[BEEF-vdW] Hf₂PdSi₂ (Immm, no. 71), As replacing Si, 1 of 16 replaced: average DOS within approximately ±0.4 eV of the Fermi level = 0.533 states/eV per atom